Task: estimate the GLLB-SC result for vacancy-ordered double perovskite Cs<sub>2</sub>SnCl<sub>6</sub> (3 GPa).
Answer: conduction-band effective mass 0.48 m0

Task: estimate the DFT (r2SCAN) result for InB<sub>3</sub>N<sub>4</sub> in #215.
Answer: conduction-band effective mass 0.82 m0

Q: What does DFT (PBE) give for InP (uniaxial strain ∥ [111]: +1.2%)?
A: The conduction-band effective mass is 0.03 m0.
Experiment gives unstrained InP (F-43m) an electron mass of 0.077 m_e (conductivity).

Task: estimate the DFT (PBEsol) result for Rb<sub>6</sub>Te<sub>2</sub>Se in #71.
Answer: conduction-band effective mass 0.30 m0

Q: What does DFT (PBEsol) give for Mg<sub>3</sub>ZnF<sub>8</sub> in #71?
A: The conduction-band effective mass is 0.52 m0.

Q: What does SCAN give for GaP?
A: The conduction-band effective mass is 0.31 m0.
As measured, it has an electron mass of 0.35 m_e (zincblende).

Task: estimate the DFT (PBE) result for Mg<sub>2</sub>H<sub>3</sub>F in #74.
Answer: conduction-band effective mass 0.66 m0

Q: What does PW91 give for wurtzite BeO (3 GPa)?
A: The conduction-band effective mass is 0.61 m0.